| Formula | Space group | Case | Functional | Remark | Defect formation energy [eV] |
|---|---|---|---|---|---|
| GaIn₂N₃ | R3, rhombohedral | neutral indium monovacancy (site 1 of 2), 24-atom cell, from the pure elements | HSE | doubtful: it includes the strain energy of another functional's geometry | 6.06 |
| Cl₆Cs₂Th | P3̄m1, trigonal | neutral cesium monovacancy, 27-atom cell, from the pure elements | GGA-PBEsol | - | 5.67 |
| Hf₂S₄Te₂Zr | P3m1, trigonal | neutral hafnium on the zirconium site, 36-atom cell, from the pure elements | HSE06+D3(BJ) | doubtful: it includes the strain energy of another functional's geometry | 0.09 |
| NbSe₄Te₄W₃ | P3m1, trigonal | neutral tellurium monovacancy (site 3 of 4), 36-atom cell, from the pure elements | MACE-MPA-0 (machine-learned potential) | doubtful: it includes the strain energy of another functional's geometry | 1.76 |
| LaNbSi3 | P63/mmc | neutral Nb vacancy, 30-atom cell, from the pure elements | HSE | doubtful: it includes the strain energy of another functional's geometry | 3.59 |
| La₅Mg₆Sr | C2/m, monoclinic | neutral magnesium on the lanthanum site (site 3 of 3), 24-atom cell, from the pure elements | PET-OMAD-S (machine-learned potential) | - | 0.43 |
| monoclinic tungsten diphosphide | - | neutral native tungsten interstitial, 36-atom cell, P-rich | r²SCAN | - | 5.33 |
| Co2Mn3O8 | C2/m | neutral Mn vacancy (site 1 of 2), 26-atom cell, from the pure elements | r²SCAN | - | 5.75 |
| AgHfPt₂ | P4/mmm, tetragonal | neutral platinum on the hafnium site, 32-atom cell, from the pure elements | r²SCAN+rVV10 | doubtful: it includes the strain energy of another functional's geometry | 3.08 |
| CuF₆Rh | R3̄, rhombohedral | neutral rhodium on the copper site, 32-atom cell, from the pure elements | PET-OMat-S (machine-learned potential) | - | -0.08 |
| Al₅Co₂IrNi₂ | P4mm, tetragonal | neutral nickel monovacancy (next to 8 Al, 2 Co and 4 Ni), 40-atom cell, from the pure elements | PET-OMat-S (machine-learned potential) | - | 1.31 |
| RuSiTa | Pnma, orthorhombic | neutral silicon monovacancy, 24-atom cell, from the pure elements | GGA-PBEsol | - | 3.99 |
| MgNi4Al8 | C2/m | neutral Ni-on-Al antisite (10-fold site), 26-atom cell, from the pure elements | r²SCAN | - | -0.25 |
| Al₃CoMn₂ | P4/mmm, tetragonal | neutral cobalt on the manganese site, 24-atom cell, from the pure elements | r²SCAN | - | 0.12 |
| AsAuPd₅ | P4/mmm, tetragonal | neutral palladium monovacancy (11-fold site), 28-atom cell, from the pure elements | r²SCAN+SOC | doubtful: it includes the strain energy of another functional's geometry | 1.11 |
| ZrRuPdGa | I-4m2 | neutral Ru vacancy, 32-atom cell, from the pure elements | r²SCAN-L | doubtful: it includes the strain energy of another functional's geometry | 1.07 |